crystal; space group; system; method; remark; result
gallium(II) sulfide (GaS); #187; S vacancy, site 2g at 0 0 0.35, in the growth that favours it most; r2SCAN+rVV10 with HSE06 band edges; -; "defect formation energy of the +2 charge state for E_F at the valence band edge 2.26 eV; defect formation energy of the +1 charge state for E_F at the valence band edge 1.82 eV; defect formation energy of the 0 charge state for E_F at the valence band edge 1.59 eV; defect formation energy of the -1 charge state for E_F at the valence band edge 3.25 eV; defect formation energy of the -2 charge state for E_F at the valence band edge 5.40 eV"
P2TeS6; #146; P vacancy, site 3a at 0 0 0, in the growth that favours it most; r2SCAN+rVV10 with HSE06 band edges; -; "defect formation energy of the +3 charge state for E_F at the valence band edge 0.23 eV; defect formation energy of the +1 charge state for E_F at the valence band edge 0.24 eV; defect formation energy of the -3 charge state for E_F at the valence band edge 4.07 eV"
monoclinic BiBa2SbO6; -; F substituting for O, site 8j at 0.03 0.27 0.3, in the growth that favours it most; r2SCAN with HSE06 band edges; -; "defect formation energy of the +1 charge state for E_F at the valence band edge -0.60 eV; defect formation energy of the -1 charge state for E_F at the valence band edge 4.30 eV"
ordered Ge0.3125Si0.6875; #8; P substituting for Ge, site 2a at 0.53 0 0.61, in the growth that favours it most; r2SCAN with HSE06 band edges; -; "defect formation energy of the +1 charge state for E_F at the valence band edge -0.08 eV; defect formation energy of the 0 charge state for E_F at the valence band edge 0.94 eV"
calcium tetraborate (CaB4O7); #31; Cl substituting for O, site 2a at 0 0.78 0.6, in the growth that favours it most; r2SCAN with HSE06 band edges; further charges may be stable; "defect formation energy of the +1 charge state for E_F at the valence band edge -0.34 eV; defect formation energy of the -1 charge state for E_F at the valence band edge 10.82 eV"
SnGaBaH; #156; K substituting for Ba, in equilibrium with the phases into which the crystal would decompose; r2SCAN with HSE06 band edges; -; "defect formation energy of the +1 charge state for E_F at the valence band edge 1.53 eV; defect formation energy of the 0 charge state for E_F at the valence band edge 0.94 eV; defect formation energy of the -1 charge state for E_F at the valence band edge 0.95 eV"
La3InO6; Cmc21; Pr on La's site, site 4a at 0 0.1 0, in the growth that favours it most; r2SCAN with HSE06 band edges; further charges may be stable; defect formation energy of the 0 charge state for E_F at the valence band edge -0.03 eV
ethylene glycol (C2H6O2); -; F substituting for O, site 4a at 0.23 0.51 0.65, in equilibrium with the phases into which the crystal would decompose; r2SCAN+rVV10 with HSE06 band edges; -; "defect formation energy of the +1 charge state for E_F at the valence band edge -1.88 eV; defect formation energy of the 0 charge state for E_F at the valence band edge 1.62 eV; defect formation energy of the -1 charge state for E_F at the valence band edge 4.40 eV"
Cd2Na3AsO6; #12; Cd on the Na site, site 2a at 0 0 0, in the growth that favours it most; r2SCAN with HSE06 band edges; further charges may be stable; defect formation energy of the +1 charge state for E_F at the valence band edge -2.06 eV
Si2CN4; #41; Ti substituting for C, in equilibrium with the phases into which the crystal would decompose; r2SCAN with HSE06 band edges; -; defect formation energy of the -4 charge state for E_F at the valence band edge 23.23 eV
Ga2TeSe4; I4/m; Sb on Se's site, in the growth that favours it most; r2SCAN+rVV10 with HSE06 band edges; -; "defect formation energy of the +1 charge state for E_F at the valence band edge 2.02 eV; defect formation energy of the 0 charge state for E_F at the valence band edge 2.28 eV; defect formation energy of the -1 charge state for E_F at the valence band edge 2.82 eV"
chalcopyrite copper aluminum ditelluride; -; Te vacancy, in the growth that favours it most; r2SCAN+rVV10 with HSE06 band edges; further charges may be stable; "defect formation energy of the +2 charge state for E_F at the valence band edge 2.51 eV; defect formation energy of the +1 charge state for E_F at the valence band edge 3.15 eV; defect formation energy of the 0 charge state for E_F at the valence band edge 2.67 eV; defect formation energy of the -1 charge state for E_F at the valence band edge 3.73 eV; defect formation energy of the -2 charge state for E_F at the valence band edge 5.02 eV; defect formation energy of the -3 charge state for E_F at the valence band edge 7.45 eV"